Simulation summary

gaseous RhMe(CO)3, name: tricarbonyl(methyl)rhodium / ωB97X-D3(BJ) / shortest Rh-C distance (center to ligand) 1.921 Å / longest Rh-C distance (center to ligand) 2.118 Å / smallest C-Rh-C angle 83 degrees / largest C-Rh-C angle 180 degrees
single Cu adatom on Co(0001) with Ga in a quarter of its top layer / RPBE (remark: the same calculation in r2SCAN+rVV10 missed its lab check on metal adatoms; the added element's arrangement is assumed) / adsorption energy from the free atom (negative if bound) -2.437 eV
reaction RhCl(OH)(g) + e⁻ → RhCl⁺(g) + OH⁻(g) + e⁻ / B2GP-PLYP-D3(BJ)//ωB97X-D3(BJ) (remark: not checked against measurements) / thermochemical threshold energy at 0 K 10.25 eV
SiClOCH$_3$* → SiOCH$_3$* + Cl* on the Si-terminated NbSi$_2$(10$\bar{1}$2) surface / optB88-vdW//rev-vdW-DF2 (remark: not checked against measurements) / reaction energy (each species adsorbed separately) -0.48 eV
amorphous Ga-Zn-O with Ga:Zn = 1:5, O atom (bonded to 4 Zn at 1.82 to 2.18 Å), undefected host, quenched structure no. 2 / r2SCAN with semicore states (remark: such values missed their lab check; a learned potential made the glass) / quadrupole coupling C_Q of ¹⁷O 3.51 MHz
methylated amorphous SiO$_2$ with 2.8 Si-CH$_3$/nm² and 1.4 OH/nm² (model of SiOCH), reaction acetone → C3H6O(CH3)* (in which the surface's Si-C bond parts, with what it took from the surface in brackets), slab cell with a surface area of 1.45 nm² / r2SCAN+rVV10 (remark: not checked against measurements; one patch of a glass that a learned potential made; the slab may have a lower form) / reaction energy (from the separated reactants to the adsorbed products) -1.54 eV
the reaction Rh(CH2CHCH)(CO)2* → Rh(CO)2* + CH2CHCH* on Si-terminated MnP-type RhSi(011) (axes b < a < c) / RPBE//rev-vdW-DF2 (remark: this method puts whole depositions too far uphill) / reaction energy (each species adsorbed separately) -0.56 eV
SiCl$_4$ on amorphous HfO$_2$ (6.7 F per nm²), coverage 0.84 per nm², reacted: split into SiCl3 (on O) and Cl (on Hf), 1 Si-Cl bond opened / HSE06-D3//r2SCAN+rVV10 (remark: not checked against measurements; one small patch, and a learned potential made the glass; the surface is metastable, as it has a lower form; other products may be lower) / reactive adsorption energy from the gas (negative if exothermic) -1.54 eV
one Mo atom on free-standing monolayer 1H-MoS2 with a 21.8° tilt boundary of pentagons and heptagons, with S-S bonds, where it lands / r2SCAN+rVV10 (remark: this method missed its lab check) / distance from the sheet's mid-plane 0.00 Å
polar orthorhombic (Pca21) Hf0.5Zr0.5O2 with N on 1.56% of the anion sites and F on 1.56% of the anion sites, zero external stress, random alloy modelled by one Hf$_{16}$Zr$_{16}$O$_{62}$NF SQS / r2SCAN+rVV10 (remark: not checked against measurements) / lattice constant a 5.251 Å / lattice constant b 5.044 Å / lattice constant c 5.071 Å
MoN(0001)/w-Ga$_{0.67}$Sc$_{0.33}$N(0001)/MoN(0001) junction in short circuit with N termination of both electrodes, film thickness: 8 cation planes, alloy order: zigzag minority-cation chains, electrodes: NiAs-type MoN strained to the film, interfaces: abrupt, single domain / PBEsol on r2SCAN+rVV10 geometries (remark: not checked against measurements; an electrode reconstructed) / out-of-plane electric field in the film (negative if it opposes the polarization) -1.2 MV/cm
beta-Si$_3$N$_4$, substitutional Ir impurity at the Si site (IrSi), overall spin moment 0 μB when the defect charge is -3, 1 μB when it is -4 / DFT-r2SCAN (remark: an unsure charge correction; this method missed its lab check) / transition level above valence band (-3/-4) 3.69 eV / transition level below conduction band (-3/-4) 1.30 eV